First-principles data

When Pmmn CuTe(001) on P42/mnm MgF2(110) is calculated with r2SCAN+rVV10 (remark: this method failed a lab check: work of separation), the work of separation per unit area is 0.248 J m-2.
We ran r2SCAN+rVV10 on a film of Ru(0001) on TiN(001) and found that its interface separation energy is 2.82 J m-2, its min(W_sep, 2γ_metal) is 2.82 J m-2, its equilibrium wetting angle θeq is 97.6 ° and its interlayer distance at the interface is 2.16 Å.
We ran r2SCAN+rVV10 on tetragonal Sn(100) on an orthorhombic BaPd(010) substrate and found that its work of separation per unit area is 1.27 J m-2, its d_min (film–substrate) is 2.73 Å and its ΔΦ (film relative to the substrate) is 1.79 eV.
When tetragonal Cu2HgGeS4(110) on a rhombohedral RbHoS2(10-11) substrate is calculated with r2SCAN+rVV10 with HSE06 band edges (remark: 4f levels left out), the valence-band offset (film minus the substrate) is 0.738 eV and the conduction-band offset (film minus the substrate) is -1.33 eV.
When Im-3m Na(110) on P4/mbm Nb3B2(100) is calculated with r2SCAN+rVV10, the work of separation per unit area is 1.41 J m-2, the d_min (film–substrate) is 2.84 Å and the ΔΦ (film relative to the substrate) is -1.00 eV.
When Pnma YCuS2(100) on P42/mnm TiO2(110) is calculated with r2SCAN+rVV10 with HSE06 band edges, the valence-band offset (film minus the substrate) is 2.14 eV and the conduction-band offset (film minus the substrate) is 1.42 eV.
We ran r2SCAN+rVV10 on monoclinic TaSb2(001) on a cubic GaN(110) substrate and found that its d_min (film–substrate) is 1.99 Å and its interface dipole potential step ΔV is -0.455 eV.
When Pm-3m ErMg(111) on C2/c CaAl4O7(100) is calculated with r2SCAN+rVV10, the d_min (film–substrate) is 2.11 Å and the interface dipole potential step ΔV is 0.684 eV.
When orthorhombic ThS2(001) on a rhombohedral Sb2Te3(0001) substrate is calculated with r2SCAN+rVV10, the work of separation per unit area is 0.498 J m-2, the d_min (film–substrate) is 3.32 Å and the interface dipole potential step ΔV is 0.350 eV.
We ran HSE06 + SOC on an AlAsP (81.25% P)/GaAs heterostructure grown on GaP0.875Sb0.125(001) and found that its conduction-band offset (second layer minus the first layer) is 0.420 eV, its valence-band offset (first layer minus the second layer) is -1.11 eV, its theoretical bandgap of the first layer is 2.12 eV and its theoretical bandgap of the second layer is 1.43 eV.
We ran r2SCAN with HSE06 band edges on Ag deposited on Ga2AsSb(110) (remark: this method failed a lab check: a barrier's change between two contacts on one III–V crystal; this method failed a lab check: a barrier's change between two nitrides or other such compounds on Si or Ge) and found that its n-SBH is 0.253 eV and its p-SBH is 0.159 eV.
When hexagonal Cd(0001) on a fluorite ThO2(111) substrate is calculated with r2SCAN+rVV10 (remark: this method failed a lab check: work of separation), the work of separation per unit area is 0.571 J m-2.